DFT results

DFT (r2SCAN) gives Sc4Ta2C3S3 [C2/c] a field gradient Vzz (Ta) of 14.4 ×10²¹ V/m², a field gradient's asymmetry (Ta) of 0.29, a quadrupole coupling size (Ta) of 1105 MHz and a highest NQR line (Ta) of 235 MHz. DFT (r2SCAN) gives V₃KO₈ [P2₁/m] a field gradient Vzz (K) of -2.35 ×10²¹ V/m², a field gradient's asymmetry (K) of 0.38, a quadrupole coupling size (K) of 3.43 MHz and a highest NQR line (K) of 1.76 MHz. DFT (r2SCAN) gives AlZn₅Ba₄ [I4mm] a field gradient Vzz (Ba) of -3.15 ×10²¹ V/m², a field gradient's asymmetry (Ba) of 0.03, a quadrupole coupling size (Ba) of 18.0 MHz, a highest NQR line (Ba) of 8.99 MHz, a field gradient Vzz (Al) of -0.92 ×10²¹ V/m² and a field gradient's asymmetry (Al) of 0.00. DFT (r2SCAN) predicts that RhTiP [P6̄2m] has a field gradient Vzz (Ti) of -1.90 ×10²¹ V/m², a field gradient's asymmetry (Ti) of 0.76, a quadrupole coupling size (Ti) of 11.3 MHz, a highest NQR line (Ti) of 2.28 MHz, a field gradient Vzz (Rh) of -4.89 ×10²¹ V/m² and a field gradient's asymmetry (Rh) of 0.39.